1. hexagonal BaPtTe(11-20) (space group P6_3/mmc, no. 194), 4.6-Å-thick slab: r2SCAN mean nearest-neighbour distance 2.817 angstrom, film thickness (nucleus to nucleus) 3.348 angstrom, shortest interatomic contact 2.624 angstrom
2. orthorhombic In3Ga2As3Sb2(010) (space group Imm2, no. 44), 8.7-Å-thick slab: HSE06 electron affinity χ 3.85 eV
3. monoclinic MgMnF4(110) (space group C2/c, no. 15), 9.2-Å-thick slab: HSE06 E_vac − E_VBM 7.20 eV
4. hexagonal Pt3Sn(0001) (space group P6_3/mmc, no. 194), 4.6-Å-thick slab: PBEsol density of states within about 0.2 eV of the Fermi energy 1.023 states/eV per atom
5. tetragonal VNi6Si (space group P4/mmm, no. 123): LDA ΔEf -0.39 eV/atom
6. InAl2GaP3As (space group Pm): evGW0@PBEsol calculated Eg 2.09 eV
7. triclinic CsLiCdO2(010) (space group P-1, no. 2), 11.2-Å-thick slab: SCAN+rVV10 calculated Eg^dir 1.706 eV
8. rhombohedral Ag4In(10-11) (space group R-3m, no. 166), 7.7-Å-thick slab: HSE06 vacuum work function 3.97 eV
9. orthorhombic Ba2CrF6 (space group Cmce, no. 64): HSE06 D_calc 5.092 g/cm3, mean nearest-neighbour distance 2.254 angstrom, lattice parameter a 16.02 angstrom, cell parameter along the b axis 5.931 angstrom, c-axis length 6.051 angstrom, average distance from Cr to its 4 nearest neighbors 1.974 angstrom
10. Co5Pd (space group P-3m1): LDA density of states within about 0.2 eV of the Fermi energy 1.162 states/eV per atom, spin polarisation in the vicinity of the Fermi level -70.62 %, max. atomic spin moment ms 1.702 Bohr magnetons
11. Rb2Na2Cu2SbP (space group Pm): MACE-MPA-0 (machine-learned potential) (remark: doubtful) ΔEf -0.29 eV/atom
12. monoclinic RbGaCr2O8 (space group C2/m, no. 12), Ca_Rb, sublattice concentration 1/4: r2SCAN lattice parameter a 8.623 angstrom, cell parameter along the b axis 5.459 angstrom, c-axis length 7.574 angstrom, doped-site bond distance d_avg, averaged over the 10 nearest neighbours 2.875 angstrom, change in average atomic volume -4.670 %